clean TiN(100), reaction [C6H5N]H* + InCp → [C6H5N]In* + CpH (InCp = (cyclopentadienyl)indium) at a full inhibitor layer of aniline (bound by aniline → C6H6N* + ½ H2; 4.5 per nm²), less one molecule per cell,, in-plane cell area 1.78 nm², pressure of the gas 10 Pa
functional: transition-state theory on r²SCAN+rVV10
remark: not checked against measurements; with estimated vibrations
log10 of the reverse rate constant in s⁻¹ at 250 °C: 5.9
Arrhenius activation energy for product desorption into the gas phase at 250 °C: 0.63 eV
log10 of the pre-exponential factor for product desorption in s⁻¹ at 250 °C: 16.6
log10 k in s⁻¹ for the product desorption step at 250 °C: 10.5
log10 of the reaction probability per surface collision at 250 °C: -12.2

Ru (0001), bare, reaction [C4H11O3Si]H* + Hf(NMe2)4 → [C4H11O3Si]Hf(NMe2)3* + HNMe2 (Hf(NMe2)4 = tetrakis(dimethylamido)hafnium) at a full inhibitor layer of butyltrihydroxysilane (bound by Si(nBu)(OH)3 → SiC4H11O3* + ½ H2; 5.1 per nm²), in-plane cell area 1.57 nm², pressure of the gas 10 Pa
functional: transition-state theory on rev-vdW-DF2//r²SCAN+rVV10
remark: not checked against measurements; a product has no bond to the surface, and might desorb; an unconfirmed saddle; with estimated vibrations
log10 of the reverse rate constant in s⁻¹ at 250 °C: 7.7

bare W(110), reaction C4H12NSi* → CH3* + C3H9NSi* at a full inhibitor layer of bis(dimethylamino)dimethylsilane (bound by SiMe2(NMe2)2 → SiC4H12N* + C2H6N*; 1.3 per nm²), 1.48 nm² cell
functional: transition-state theory on r²SCAN+rVV10
remark: this method missed its lab check on layers' densities and losses; the products may lie far above their lowest places; with estimated vibrations
log10 of the reverse rate constant in s⁻¹ at 250 °C: 10.5

amorphous HfO2 with 6.7 OH per nm², reaction MoCl5 → MoCl4* + Cl* at a full inhibitor layer of acetylacetone (enol) (bound by Hacac + OH* → C5H7O2* + H2O; 3.3 per nm²), less one molecule per cell,, 1.19 nm² cell, gas at 10 Pa
functional: transition-state theory on r²SCAN+rVV10
remark: not checked against measurements; from a constrained structure, not a true saddle; one patch of a glass that a learned potential made; other bonds change too; the inhibitors move aside, over an unknown barrier; the top may be a constrained point on the way into the layer; with estimated vibrations
log10 of the reverse rate constant in s⁻¹ at 400 °C: 3.0

Cu (100), bare, reaction HfCp(NMe2)3 → Hf(C5H5)(NMe2)2* + NMe2* (HfCp(NMe2)3 = (cyclopentadienyl)tris(dimethylamido)hafnium), in-plane cell area 1.01 nm², pressure of the gas 10 Pa
functional: transition-state theory on rev-vdW-DF2//r²SCAN+rVV10
remark: this method missed its lab check on sticking probabilities; crowded by its periodic images
log10 of the reverse rate constant in s⁻¹ at 250 °C: 2.9

non-crystalline Al2O3 with 7.2 surface OH groups per square nanometer, reaction O-H* + SiMe2(C2H4CF3)(NMe2) → O-SiMe2(C2H4CF3)* + HNMe2 (SiMe2(C2H4CF3)(NMe2) = (dimethylamino)dimethyl(3,3,3-trifluoropropyl)silane), in-plane cell area 1.11 nm², pressure of the gas 10 Pa
functional: transition-state theory on rev-vdW-DF2//r²SCAN+rVV10
remark: this method missed its lab check on sticking probabilities; a higher saddle may lie on the way; one patch of a glass that a learned potential made; the saddle covers only part of the step; the slab has a lower form
log10 of the reverse rate constant in s⁻¹ at 250 °C: -3.4

Mo (110), bare, reaction MoO2Cl2 → MoO2Cl* + Cl* at a full inhibitor layer of iodoethane (bound by EtI → C2H5* + I*; 2.6 per nm²), in-plane cell area 1.54 nm², pressure of the gas 10 Pa
functional: transition-state theory on r²SCAN+rVV10
remark: not checked against measurements; a higher saddle may lie on the way; from a constrained structure, not a true saddle; the inhibitors move aside, over an unknown barrier; with estimated vibrations
log10 of the reverse rate constant in s⁻¹ at 400 °C: 8.5
log10 of the reaction probability per surface collision at 400 °C: 0.0